## Hg2Mg3S4Se [R3m], (0001)-plane biaxial strain: +1%
DFT (PBEsol) results
remark: doubtful: the gap is so narrow that the bands may be inverted
hole mass (harmonic mean over directions): 0.172 m_e

## LiLaV2O7 [I-4m2], +2% uniaxial strain along [110]
PBEsol+U results
hole mass (harmonic mean over directions): 1.395 m_e
energy relative to the unstrained cell: 2.891 meV/atom
uniaxial stress, positive in tension: 4.025 GPa

## CuPt-ordered In0.5Ga0.5P
DFT-LDA results
hole mass (harmonic mean over directions): 0.160 m_e

## wurtzite BP [P63mc]
DFT (PBE) results
hole mass (harmonic mean over directions): 0.363 m_e

## HgPbSSe [P3m1]
DFT (PBEsol) results
hole mass (harmonic mean over directions): 0.713 m_e

## MgSnO2 [P4mm]
PBE+D3(BJ) results
hole mass (harmonic mean over directions): 1.618 m_e

## M'-YTaO4 [P2/c], -0.75% biaxial strain in the (001) plane
DFT (PBEsol) results
hole mass (harmonic mean over directions): 1.820 m_e
energy relative to the unstrained cell: 1.391 meV/atom
mean in-plane stress, positive in tension: -2.145 GPa

## Na3LiBr4 [P-43m]
vdW-DF results
remark: doubtful
hole mass (harmonic mean over directions): 1.820 m_e

## Sc4In3N7 [C2/m]
r2SCAN meta-GGA results
remark: doubtful
hole mass (harmonic mean over directions): 0.696 m_e

## vacancy-ordered double perovskite Cs2SnCl6, (001)-plane biaxial strain: +2.4%
r2SCAN meta-GGA results
remark: doubtful
hole mass (harmonic mean over directions): 1.980 m_e

## ZrO2 [P42/nmc], at 5 GPa
DFT (PBE) results
remark: doubtful
hole mass (harmonic mean over directions): 1.501 m_e

## GeSe, sheet, +0.75% biaxial strain in its plane
WC results
hole mass (harmonic mean over directions): 0.235 m_e

## SnSi6C7 [R3m], at 8 GPa
DFT (PBEsol) results
hole mass (harmonic mean over directions): 0.576 m_e

## Cd2V2O7 [C2/m], (001)-plane biaxial strain: -1.2%
DFT (PBEsol) results
hole mass (harmonic mean over directions): 2.001 m_e
energy relative to the unstrained cell: 1.146 meV/atom
mean in-plane stress, positive in tension: -0.953 GPa

## ordered Hf0.25Zr0.75O2 [Amm2]
LAK results
remark: doubtful
hole mass (harmonic mean over directions): 1.576 m_e

## MgGe2O3 [P4mm]
DFT-LDA results
hole mass (harmonic mean over directions): 1.181 m_e

## Ga5AlAs6 [Cm], -0.8% uniaxial strain along [001]
DFT (PBEsol) results
hole mass (harmonic mean over directions): 0.088 m_e
energy relative to the unstrained cell: 0.516 meV/atom
uniaxial stress, positive in tension: -0.876 GPa

## Ba2SrSeO6 [R-3], cell parameters taken from Ba2SrTeO6
DFT (PBEsol) results
remark: doubtful
hole mass (harmonic mean over directions): 3.292 m_e

## Sr2HfTiO6 [P4/mmm]
DFT (PBEsol) results
remark: doubtful
hole mass (harmonic mean over directions): 1.256 m_e

## paraelectric LiNbO3 [R-3c], at 3 gigapascals
DFT-LDA results
remark: doubtful
hole mass (harmonic mean over directions): 1.721 m_e

## MnGeO3 [R3c]
mBJ results
remark: not the ground state
hole mass (harmonic mean over directions): 4.818 m_e
largest spin moment on one atom: 4.539 μB
lab value: MnGeO3 (orthorhombic, Pbca): ordered moment 4.27 μB (for Mn, 1.1 K, Mn II site)

## AsTaF8 [Cmmm], at 1.5 gigapascals
PBE+D3(BJ) results
remark: doubtful
hole mass (harmonic mean over directions): 2.250 m_e

## SnZnO2 [P4mm]
r²SCAN+rVV10 results
hole mass (harmonic mean over directions): 0.862 m_e

## Sn2HfZrO6 [P4/mmm], cell parameters taken from Pb2HfZrO6
DFT (PBEsol) results
remark: doubtful
hole mass (harmonic mean over directions): 0.384 m_e